{"formula": "amorphous InGaZnO₄ quenched at 270 K/ps", "case": "O atom (bonded to 3 In and 1 Ga; 2.89 Å from the defect) at an O vacancy holding one H (charge -1; as H on metal; the missing O was bonded to 2 In, 1 Ga and 1 Zn; nearest metals Ga at 1.8 Å, Zn at 1.9 Å, In at 2.3 Å, In at 3.5 Å and In at 3.6 Å)", "xc": "HSE06 on r2SCAN geometries", "remark": "such values missed their lab check; a learned potential made the glass; metals trap two of the electrons, and in HSE06 such forms are almost never as stable as charge +1; includes a lasting rearrangement of the glass", "¹⁷O QCC (C_Q) [MHz]": 1.87}
{"formula": "amorphous In-Ga-Zn oxide (In:Ga:Zn = 2:1:1)", "case": "O atom (bonded to 3 In and 1 Zn; 2.64 Å from the defect) at interstitial H (charge -1; as H on metal; nearest metals In at 1.8 Å, Ga at 2.4 Å, In at 2.6 Å, In at 3.2 Å and Zn at 3.4 Å)", "xc": "HSE06 on r2SCAN geometries", "remark": "such values missed their lab check; a learned potential made the glass; usually not the lowest form at this charge; includes a lasting rearrangement of the glass", "¹⁷O QCC (C_Q) [MHz]": -2.31}